PBE predicts that a (100)-oriented surface of ordered SrHf0.5Ti0.5O3 in I4/m, No. 87 (slab thickness = 5.7 Å) has an electron affinity of 1.82 eV. PBEsol gives the (11-20) surface of LaCuO3 in R-3c (11.0 Å film) (remark: doubtful: the cells may differ in a second way, such as a distortion that only some of them made, so their differences needn't come from the stated change) a work function of 5.96 eV. PBE gives a (110)-oriented surface of B2 NiMn (slab thickness = 6.2 Å) a mean distance to the nearest neighbour of 2.480 Å, a distance between the film's outermost nuclei of 4.197 Å and a shortest distance between two atoms of 2.429 Å. r2SCAN gives a sheet of ordered AlSe0.5S0.5 an ionization potential of 6.29 eV. PBEsol predicts that the (001) surface of KI in Fm-3m (14.0 Å film) has a surface energy of 0.10 J/m². When it is measured, the surface energy is 0.139 J/m² ((001) face, extrapolated to 0 K, cleavage or contact angle). PBEsol gives the (11-20) surface of Ga2NAs in R3m (3.6 Å film) a surface energy of 0.26 J/m². PBEsol gives a neutral V_Sb center (5-fold site) in CsSb2Se4 in P-1, No. 2 (28-atom cell, chemical potentials of the pure elements) a formation energy of 2.05 eV. PBE gives a (010)-oriented surface of ordered W0.5Mo0.5GeSi in Amm2, No. 38 (slab thickness = 9.3 Å) a surface energy of 1.87 J/m². EAM (force field) gives a (10-10)-oriented surface of AgAl in R-3m, No. 166 (slab thickness = 5.1 Å) a surface energy of 1.09 J/m². MACE-MPA-0 (machine-learned potential) predicts that a (010)-oriented surface of NbW2Mo2 in Fmmm, No. 69 (slab thickness = 9.0 Å) has a surface energy of 2.91 J/m². PBE gives a (11-20)-oriented surface of ordered Sn0.25Si0.75 in R3m, No. 160 (d_slab = 8.1 Å, hydrogen termination) a surface energy relative to the bulk and H2 molecules of 0.098 J/m². PBE+D3 gives BaCd in Pm-3m, No. 221 a density of states within about 0.4 eV of the Fermi level of 0.799 states/eV per atom and a highest zone-centre vibration of the computed cell of 81.35 cm⁻¹.